Computed values

r2SCAN ΔSCF on r2SCAN+rVV10 geometries gives a surface F atom (bonded to Zn, and to Ta of the adsorbate; 1.0 Å below the adsorbate-free surface's top heavy atom) beside reacted TaCl5 (split into Cl4Ta (on F, O and Zn) and Cl (on Zn)) on fluorinated wurtzite ZnO(10-10) with 11.9 F per nm² (surface concentration Γ = 0.75 nm⁻²) (remark: its lab check passed, but had no case like this; the surface is metastable, as it has a lower form; other products may be lower) a F 1s BE (vs. E_vac of the adsorbate-free surface, one-point calibration to experiment) of 692.04 eV.

r2SCAN with half a core hole predicts that an O atom (neighbours Ga at 1.89 Å (which has 4 O), Ga at 1.97 Å (4 O), In at 2.16 Å (4 O); 2.27 Å from the defect) at an O vacancy (charge +2; the missing O was bonded to 2 In and 1 Ga; nearest metals Ga at 2.1 Å, In at 2.4 Å, In at 2.8 Å, Ga at 3.5 Å and In at 3.8 Å) in amorphous InGaZnO4 generated with a cooling rate of 270 K/ps (broadening of 1 eV, energy axis shifted so the ZnO peak matches experiment) (remark: such values missed their lab check; a learned potential made the glass; includes a lasting rearrangement of the glass) has an oxygen K-edge photoabsorption onset (defined by σ reaching 0.25 Mb) of 531.72 eV, an O K-edge XAS centroid (528–548 eV) of 538.85 eV, an energy of the 1st of 3 peaks in the oxygen K-edge X-ray absorption spectrum of 534.6 eV, an O K-edge absorption peak energy (2nd of 3 peaks) of 540.3 eV and an oxygen K-edge NEXAFS peak position (3rd peak out of 3) of 543.7 eV.

rev-vdW-DF2//r2SCAN+rVV10 predicts that the etch step (*N)2(*NH)SiF + HF(g) + H2O(g) → (*N)2SiF2···*NH2 + H2O(g) (HF adding across the Si-N back bond (to *NH), with H2O as the proton's relay; biaxially strained by -2%) on (0001) surface of β-Si3N4 terminated by NH2 (6.0 nm⁻²) and NH (6.0 nm⁻²) (simulation box with 1.44 nm² in-plane area) (remark: not checked against measurements) has a ΔE_ads of the co-adsorbed reactant pair (negative if favorable) of -1.28 eV.

DFT-HSE06 gives the complex formed by Mg replacing Ga and Fe replacing Ga in monoclinic Ga2O3 (charge-state-specific ground-state geometry) (remark: not checked against measurements) a (0/-1) level relative to the valence band maximum of 1.18 eV, a pressure derivative of the (0/-1) level position above the valence-band maximum of 20 meV/GPa and a pressure coefficient of the (0/-1) transition level relative to the conduction band, as depth below the CBM of 26 meV/GPa.

DFT-r2SCAN gives Bi grain-boundary diffusion in fcc Rh along the Σ5 (310)[001] symmetric tilt boundary (remark: this method missed its lab check) a total activation energy for diffusion along [001] of 2.14 eV and a total activation energy for diffusion along [1-30] of 2.24 eV.

ωB97M-V/SMD//B3LYP-D4 predicts that the reaction HCl + AlCl2(PH2)(H2O) → PH3 + AlCl3(H2O) in aqueous solution (undissociated species, c = 1 mol/L, pure H2O as implicit solvent only) (remark: checked against only a few measurements) has a reaction free energy at 25 °C of -116.4 kJ/mol and an electronic energy difference ΔE_el (products minus reactants) of -116.7 kJ/mol.

DD-r2SCAN predicts that Te on As's site next to a vacancy of Al in zinc-blende AlAs in F-43m (in its lowest form at each charge) (remark: not checked against measurements) has a charge-state -2 relaxation volume, Fermi level pinned to the valence band edge of -0.9 Å^3, a relaxation volume (charge state -2, electron reservoir at the CBM) of 5.0 Å^3, a gradient of formation energy against tensile biaxial strain, (001) plane, charge -2, p-type limit (E_F at VBM) of 4 meV/%, a minimum ∂E_form/∂ε over orientations, uniaxial tension along [110] with lateral relaxation, charge state -2, Fermi level at E_v of -5 meV/% and a max. dE_f/dε over orientations (uniaxial stress ∥ [110], tensile ε > 0, q = -2, E_F = E_VBM) of 9 meV/%.

r2SCAN+rVV10 predicts that a top Cu atom (originally bonded to 3 Br) carrying 1 PMe3 on (110) facet of CuBr (periodic surface cell, 1.78 nm² in area) (remark: the whole slab distorted, so it may not be the real surface) has an atomic charge of Cu from Bader analysis of 0.43 e, a Q_Bader(ligands, total) of 0.25 e, an outward movement of the Cu atom of 0.92 Å, a d_min(Cu–surface) of 2.45 Å and a number of bonds still linking the Cu atom to the surface of 3.

DFT-r2SCAN gives an O atom (bonded to 2 In and 1 Ga; 1.92 Å from the defect) at an O vacancy (charge +2; the missing O was bonded to 3 In and 1 Ga; nearest metals Ga at 2.0 Å, In at 2.3 Å, In at 2.4 Å, In at 2.9 Å and In at 3.5 Å) in amorphous InGaZnO_x (In/Ga/Zn molar ratio 10/1/1) (remark: such values missed their lab check; a learned potential made the glass; includes a lasting rearrangement of the glass) a C_Q(¹⁷O) of 5.96 MHz and an electric field gradient asymmetry parameter of 0.18.

DFT-HSE06 predicts that Si on C's site near the interface of nitrided SiO2 on the polar faces of 4H-SiC (3.1 Å into the 4H-SiC from interface 2, the C face, (000-1), of 4H-SiC against nitrided SiO2, at a site bonded to 4 Si) (remark: one site in one model; this method missed its lab check) has an isotropic part of the 29Si hyperfine tensor at the atom with the largest spin, charge state +3 of -118.0 MHz.

DFT-r2SCAN predicts that Cr diffusing by the vacancy mechanism in NiSi2 in No. 225 (substituting for Ni, as a complex with a vacant Ni site) has a Bader charge of Cr in the lowest-energy configuration of 0.06 e, a magnetic moment of the chromium atom in the minimum-energy configuration of 0 μB, a defect relaxation volume in the ground state of -8.1 Å^3 and a shortest Cr–Si interatomic distance in the most stable configuration of 2.32 Å.

r2SCAN on HSE06 geometries gives the complex formed by an O self-interstitial and Nb replacing Zr in monoclinic ZrO2 in No. 14 (charge -2, spin 1/2, about C1 symmetry, nucleus: O with 1 Nb at 2.04 Å, 3 Zr at 2.14 to 2.85 Å and 1 O at 2.32 Å, 2.04 Å from the atom with the most spin) a nuclear quadrupole coupling constant of ¹⁷O of -1.95 MHz and a site spin magnetisation (Voronoi-cell integration) of 0.024 electrons.

r2SCAN+rVV10 predicts that the reaction Hf-O + NH3 → Hf-NH2 + H-O of one molecule with one Hf-O bond in a-Hf2Si2O5N2 (attack at the Hf of one HfO6 unit, 1.96 Å bond picked for low final-state energy, leaving O shared by 2 Hf with a bridging angle of 147°) (remark: barely checked against measurements; a learned potential made the glass; other bonds change too; probably about 0.2 eV too low, to judge by coupled cluster on molecules; the search is unsure in glasses with a metal; the attacked bond doesn't fully break) has a TS energy (relative to the isolated molecule and bare glass) of -0.14 eV.

r2SCAN with half a core hole gives an O atom (neighbours Ga at 1.86 Å (which has 4 O), Ga at 1.86 Å (4 O), Ga at 1.97 Å (4 O); 2.4 Å from the defect) at an O vacancy (charge 0; the missing O was bonded to 3 Ga; nearest metals Ga at 1.4 Å, Ga at 1.6 Å, Ga at 2.0 Å, Ga at 2.8 Å and Zn at 3.1 Å) in amorphous Ga-Zn oxide (Ga:Zn = 5:1) (1 eV broadening, energy scale calibrated to ZnO's measured peak) (remark: not checked against measurements; a learned potential made the glass) a maximum cross-section σ_max of the 1st of 3 O K-edge absorption peaks of 1.10 Mb, an O K-edge XAS intensity at the top of peak 2 of 3 (as a cross section) of 1.18 Mb and a maximum cross-section of the 3rd of 3 peaks in the O K-edge absorption spectrum of 0.57 Mb.

CCSD(T)//ωB97X-D3(BJ) gives gaseous Nb(NtBu)F (name: (tert-butylimido)fluoroniobium) (remark: not checked against measurements) an ionisation energy (vertical) of 7.01 eV, an adiabatic ionization energy (AIE) of 6.79 eV and a vertical electron affinity EA_v of 1.06 eV.

r2SCAN+rVV10 gives the etch step (*NH)(*O)Si(OH)2 + H2O(g) + H2O(g) → (*NH)Si(OH)3 + *OH + H2O(g) (H2O breaking the Si-O back bond, with a second H2O as the proton's relay; once the site has reacted with 1 H2O) on a-Si2N2O (1.7 NH2 nm⁻², 3.4 OH nm⁻², 3.4 NH nm⁻²) (four-coordinate Si site, Si-O = 1.62/1.63/1.66 Å and Si-N = 1.71 Å in the initial state, 1.66 Å bond dissociates, 1.18 nm² periodic cell) (remark: its edge-sharing tetrahedra may be unusually reactive; one patch of a glass that a learned potential made; one site of one small amorphous model; the surface is metastable, as it has a lower form) a zero-point energy correction to the reaction energy from separated reactants to separated products of 0.07 eV.

r2SCAN+rVV10 on rev-vdW-DF2 geometries gives an ordered monolayer of the alcohol C8H18O (R-OH → RO* + ½ H2, R = octyl) on pristine RuAl(110) (5.32 × 10¹⁴ molecules/cm², 2 per cell) (remark: not checked against measurements; r2SCAN+rVV10's magnetism here may be an artefact) a per-molecule reaction energy ΔE_r (from the uncoated surface and gaseous reactant, ΔE_r < 0 favorable) of -1.67 eV and a work function of the bare surface of 4.81 eV.

PBEsol on HSE06 geometries predicts that Sn on As's site in zinc-blende GaAs in F-43m (charge 0, spin 1/2, about C1 symmetry, nucleus: As with 4 Ga at 2.43 to 2.46 Å, 4.09 Å from the atom with the most spin) (remark: probably depends on the cell's size; sensitive to the k-mesh; the isotropic part lacks core polarization; in a test radical the isotropic part was over 25% off the all-electron value) has an A_iso(⁷⁵As) of 4.41 MHz and a ⁷⁵As anisotropic HFCC (A∥ − A_iso)/2 of 9.02 MHz.

r2SCAN+rVV10 gives the reaction NH3(g) → NH2* + H* (dissociative adsorption; NH2 goes to the B atom and H to the N atom) at two bonded surface atoms (bare B and bare N) on clean GaN(10-10) surface (slab model with a 1.32 nm² lateral cell) (remark: not checked against measurements; the adsorbed state is at another site) a pre-reaction adsorption energy, negative when bound of -1.75 eV.

DFT-PBEsol gives NbAl3 in I4/mmm (D022 structure, in shear on (110) along [1-10], other stresses relaxed) a Cauchy shear stress at 1.4% shear strain of 1.10 GPa, a Cauchy shear stress at 3.5% shear strain of 2.73 GPa, a Cauchy shear stress at 7% shear strain of 5.40 GPa, a Cauchy shear stress at 10.5% shear strain of 7.87 GPa, a Cauchy shear stress at 14% shear strain of 9.90 GPa and a Cauchy shear stress at 17.5% shear strain of 11.3 GPa.

r2SCAN+rVV10 gives an orthorhombic (Pca2_1) HfO2(001) ferroelectric capacitor with Ti-terminated TiN(111) electrodes at zero bias (8 cation planes thick, rock-salt TiN strained to fit the film, abrupt single-domain model, polarization counted from cubic fluorite, with 1/2 O added for each outermost cation at its top interface, polarized toward the top interface, at the interface that the polarization points toward) (remark: not checked against measurements; the film reconstructed here) an area-normalised count of contacts from film oxygen to electrode titanium of 34.4 per nm², a closest O(film)···Ti(electrode) contact of 2.06 Å, an interatomic distance averaged over O(film)···Ti(electrode) contacts of 2.19 Å, an area-normalised count of contacts from film hafnium to electrode titanium of 25.5 per nm², a closest Hf(film)···Ti(electrode) contact of 2.86 Å and an interatomic distance averaged over Hf(film)···Ti(electrode) contacts of 3.37 Å.

r2SCAN ΔSCF on r2SCAN+rVV10 geometries predicts that a Ga atom (bonded to O and 2 C, and to O of the surface) of intact adsorbed GaMe2(OiPr) on OH-terminated α-cristobalite SiO2(101) bearing 4.9 single Si–OH groups per square nanometer (surface concentration Γ = 0.61 nm⁻²) (remark: not checked against measurements) has a core-level Ga 2p3/2 binding-energy shift (relative to Ga bonded to O and 2 C in gaseous GaMe2(OiPr)) of -0.25 eV, an initial-state part of the Ga 2p3/2 shift (relative to Ga bonded to O and 2 C in gaseous GaMe2(OiPr)) of 0.36 eV and a final-state (screening) part of the Ga 2p3/2 shift (relative to Ga bonded to O and 2 C in gaseous GaMe2(OiPr)) of -0.61 eV.

r2SCAN+rVV10 gives a free-standing (001) film of 6 cation layers cut from antipolar orthorhombic (Pbca) Hf0.5Zr0.5O2 (indexed on a 10.0 × 5.2 × 5.1 Å cell, Hf and Zr in alternate planes, bare, doped with 1 Ge for Hf per 53 Å² cell, dopants in the middle layers) (remark: not checked against measurements) a Ge solution energy with rutile GeO2 as reactant and monoclinic HfO2 as product of 1.101 eV per Ge and a magnitude of the doping-induced change in the vacuum-level step of 0.11 eV.

r2SCAN ΔSCF predicts that the complex formed by Sc replacing Si and Cl replacing C in 4H-SiC (4H polytype, charge -2, on the C site with 4 Si at 1.88 to 1.90 Å and the Si site with 4 C at 1.88 to 1.89 Å, atom: Si with 3 C at 1.85 to 1.86 Å and 3 Si at 2.43 to 2.51 Å, 2.6 Å from the defect) (remark: such values missed their lab check; the frozen core may make Si's shifts 10 to 20% too large) has a Si 2p binding energy shift with respect to the corresponding site in the pristine bulk of -1.64 eV, a Si 2p XPS chemical shift vs. the mean of all silicon sites in the defect-free crystal of -1.62 eV, an initial-state component of the silicon 2p XPS chemical shift, referenced to the same crystallographic site in the defect-free host of -1.24 eV and a final-state term of the Si 2p CLS (referenced to the equivalent site in the defect-free bulk) of -0.40 eV.